First-principles data

Sc3AlN4 (P-43m), -0.75% uniaxial strain along [110] by B3LYP => computed E_g 4.10 eV
HfN5Nb4 (No. 71), external pressure of 10 GPa by r2SCAN+rVV10 => computed E_g 0.00 eV
MgO2Zn (No. 166), (0001) plane strained biaxially by -0.5% by HSE06@PBE => computed E_g 4.79 eV [lab value: Mg0.5Zn0.5O (alloy): band gap 4.5 eV (film, metastable solid solution)]
Bi5SbSeTe8, two-dimensional crystal, +0.75% uniaxial strain along the shortest lattice vector by PBE0@PBE => computed E_g 1.73 eV